Calculated properties

[r2SCAN meta-GGA] amorphous Ga-Zn oxide (Ga:Zn = 1:1), Zn atom (bonded to 3 O and 1 H; to 4 O without the defect; 1.94 Å from the defect) at an O vacancy holding one H (charge +1; as H on metal; the missing O was bonded to 2 Ga and 1 Zn; nearest metals Ga at 1.8 Å, Zn at 2.1 Å, Ga at 2.8 Å, Zn at 2.9 Å and Ga at 3.2 Å) (remark: such values missed their lab check; a learned potential made the glass): ⁶⁷Zn NQCC (C_Q) = 36.0 MHz, quadrupole asymmetry parameter η = 0.37
[r2SCAN meta-GGA] non-crystalline In–Ga–Zn oxide with [In]:[Ga]:[Zn] = 2:1:3, Zn atom (bonded to 4 O; 1.74 Å from the defect) at an O vacancy with two H 3.6 and 3.9 Å away (charge +2; as one H on metal and a hydroxyl; the missing O was bonded to 1 In and 3 Zn; the metals nearest to the vacant site are Zn at 1.7 Å, Zn at 2.2 Å, Zn at 2.2 Å, In at 2.5 Å and Zn at 3.0 Å) (remark: such values missed their lab check; a learned potential made the glass): ⁶⁷Zn NQCC (C_Q) = 19.9 MHz, quadrupole asymmetry parameter η = 0.61
[HSE06 on r2SCAN geometries] amorphous Ga-Zn mixed oxide with a molar Ga-to-Zn ratio of 1:2, Zn atom (bonded to 5 O at 1.96 to 2.19 Å), defect-free, quenched sample 3 (remark: such values missed their lab check; a learned potential made the glass): ⁶⁷Zn NQCC (C_Q) = 12.2 MHz
[r2SCAN meta-GGA] amorphous Ga-Zn oxide (Ga:Zn = 1:5), Zn atom (bonded to 4 O; 3.55 Å from the defect) at an O vacancy (charge 0; the missing O was bonded to 4 Zn; nearest metals Zn at 1.5 Å, Zn at 1.8 Å, Zn at 1.9 Å, Zn at 2.5 Å and Zn at 3.3 Å) (remark: such values missed their lab check; a learned potential made the glass): ⁶⁷Zn NQCC (C_Q) = 16.6 MHz, quadrupole asymmetry parameter η = 0.68
[HSE06 on r2SCAN geometries] amorphous Ga-Zn oxide (Ga:Zn = 2:1), Zn atom (bonded to 4 O; 3.49 Å from the defect) at an O vacancy (charge 0; the missing O was bonded to 2 Ga and 1 Zn; nearest metals Ga at 1.5 Å, Ga at 1.5 Å, Zn at 2.3 Å, Ga at 2.9 Å and Ga at 3.3 Å) (remark: such values missed their lab check; a learned potential made the glass): ⁶⁷Zn NQCC (C_Q) = -20.2 MHz
[HSE06 on r2SCAN geometries] amorphous In-Zn mixed oxide with a molar In-to-Zn ratio of 1:2, Zn atom (bonded to 4 O at 1.93 to 2.06 Å), defect-free, quenched sample 3 (remark: such values missed their lab check; a learned potential made the glass): ⁶⁷Zn NQCC (C_Q) = -15.1 MHz
[r2SCAN meta-GGA] amorphous In-Zn mixed oxide with a molar In-to-Zn ratio of 1:3, Zn atom (bonded to 4 O; 3.14 Å from the defect) at an O vacancy holding two H (charge 0; as two H on metals; the missing O was bonded to 4 Zn; nearest metals Zn at 1.7 Å, Zn at 2.0 Å, Zn at 2.5 Å, Zn at 3.1 Å and Zn at 3.4 Å) (remark: such values missed their lab check; a learned potential made the glass; includes a lasting rearrangement of the glass): ⁶⁷Zn NQCC (C_Q) = -24.2 MHz, quadrupole asymmetry parameter η = 0.16
[HSE06 on r2SCAN geometries] amorphous In-Ga-Zn oxide (In:Ga:Zn = 5:1:3), Zn atom (bonded to 5 O at 2.03 to 2.12 Å), defect-free, quenched sample 5 (remark: such values missed their lab check; a learned potential made the glass): ⁶⁷Zn NQCC (C_Q) = 16.4 MHz
[LAK on r2SCAN geometries] non-crystalline In–Ga–Zn oxide with [In]:[Ga]:[Zn] = 1:1:2, Zn atom (neighbours O at 1.92, 1.95, 2.02 and 2.17 Å; nearest metal Ga at 2.75 Å; 2.46 Å from the defect) at interstitial H (charge +1; as a hydroxyl; nearest metals Zn at 2.5 Å, Zn at 2.5 Å, In at 2.7 Å, In at 2.7 Å and In at 2.7 Å) (remark: such values missed their lab check; a learned potential made the glass; includes a lasting rearrangement of the glass): ⁶⁷Zn NQCC (C_Q) = 35.0 MHz, quadrupole asymmetry parameter η = 0.53
[LAK on r2SCAN geometries] non-crystalline In–Ga–Zn oxide with [In]:[Ga]:[Zn] = 5:1:6, Zn atom (bonded to 5 O; to 6 O without the defect; 2.72 Å from the defect) at an O vacancy (charge 0; the missing O was bonded to 2 In and 2 Zn; nearest metals In at 1.6 Å, In at 1.9 Å, Zn at 2.3 Å, Zn at 2.7 Å and Zn at 2.9 Å) (remark: such values missed their lab check; a learned potential made the glass): ⁶⁷Zn NQCC (C_Q) = -21.9 MHz
[r2SCAN meta-GGA] amorphous In-Zn oxide (In:Zn = 1:5), Zn atom (bonded to 4 O; to 5 O without the defect; 3.05 Å from the defect) at interstitial H (charge +1; as a hydroxyl; nearest metals Zn at 2.2 Å, Zn at 2.4 Å, Zn at 2.6 Å, Zn at 2.7 Å and In at 2.8 Å) (remark: such values missed their lab check; a learned potential made the glass; the sign means little, as η is near 1): ⁶⁷Zn NQCC (C_Q) = -16.6 MHz, quadrupole asymmetry parameter η = 0.90
[r2SCAN meta-GGA] amorphous In-Zn mixed oxide with a molar In-to-Zn ratio of 1:1, Zn atom (bonded to 3 O; to 4 O without the defect; 1.70 Å from the defect) at an O vacancy (charge 0; the missing O was bonded to 2 In and 2 Zn; nearest metals Zn at 1.7 Å, In at 1.8 Å, In at 2.1 Å, Zn at 2.3 Å and Zn at 3.0 Å) (remark: such values missed their lab check; a learned potential made the glass; the sign means little, as η is near 1): ⁶⁷Zn NQCC (C_Q) = -18.0 MHz, quadrupole asymmetry parameter η = 0.93
[r2SCAN meta-GGA] amorphous In-Zn mixed oxide with a molar In-to-Zn ratio of 2:1, Zn atom (bonded to 4 O at 1.89 to 2.01 Å), defect-free, quenched sample 5 (remark: such values missed their lab check; a learned potential made the glass): ⁶⁷Zn NQCC (C_Q) = 21.4 MHz, quadrupole asymmetry parameter η = 0.18
[HSE06 on r2SCAN geometries] amorphous In-Ga-Zn oxide (In:Ga:Zn = 1:3:6), Zn atom (with a share of the trapped electrons; neighbours O at 1.90, 2.05 and 2.19 Å; nearest metal Zn at 2.41 Å; 4.21 Å from the defect) at interstitial H (charge -1; as a hydroxyl; nearest metals Zn at 2.6 Å, Zn at 2.6 Å, Zn at 2.6 Å, Ga at 2.6 Å and Zn at 2.8 Å) (remark: such values missed their lab check; a learned potential made the glass; it may ionize in a larger cell; metals trap two of the electrons, and in HSE06 such forms are almost never as stable as charge +1; includes a lasting rearrangement of the glass): ⁶⁷Zn NQCC (C_Q) = -26.7 MHz, quadrupole asymmetry parameter η = 0.70
[HSE06 on r2SCAN geometries] non-crystalline In–Ga–Zn oxide with [In]:[Ga]:[Zn] = 1:1:4, Zn atom (bonded to 4 O; to 5 O without the defect; 2.85 Å from the defect) at interstitial H (charge -1; as a hydroxyl; nearest metals Zn at 2.5 Å, In at 2.6 Å, Zn at 2.9 Å, In at 2.9 Å and Zn at 3.4 Å) (remark: such values missed their lab check; a learned potential made the glass; metals trap two of the electrons, and in HSE06 such forms are almost never as stable as charge +1; includes a lasting rearrangement of the glass): ⁶⁷Zn NQCC (C_Q) = -34.0 MHz
[HSE06 on r2SCAN geometries] amorphous phase of InGaZnO4 (3 K/ps quench), Zn atom (bonded to 3 O at 1.88 to 1.95 Å), defect-free, quenched sample 6 (remark: such values missed their lab check; a learned potential made the glass): ⁶⁷Zn NQCC (C_Q) = 54.0 MHz
[HSE06 on r2SCAN geometries] non-crystalline In–Ga–Zn oxide with [In]:[Ga]:[Zn] = 4:2:3, Zn atom (bonded to 4 O; 3.62 Å from the defect) at an O vacancy holding one H (charge -1; as H on metal; the missing O was bonded to 2 In and 1 Ga; nearest metals In at 1.8 Å, In at 1.8 Å, Ga at 2.1 Å, In at 3.1 Å and Ga at 3.2 Å) (remark: such values missed their lab check; a learned potential made the glass; it may ionize in a larger cell; metals trap two of the electrons, and in HSE06 such forms are almost never as stable as charge +1): ⁶⁷Zn NQCC (C_Q) = -18.7 MHz
[HSE06 on r2SCAN geometries] non-crystalline In–Ga–Zn oxide with [In]:[Ga]:[Zn] = 2:1:2, Zn atom (bonded to 4 O; 3.35 Å from the defect) at interstitial H (charge +1; as a hydroxyl; nearest metals In at 2.5 Å, In at 2.5 Å, In at 2.7 Å, Zn at 3.0 Å and In at 3.3 Å) (remark: such values missed their lab check; a learned potential made the glass): ⁶⁷Zn NQCC (C_Q) = 18.3 MHz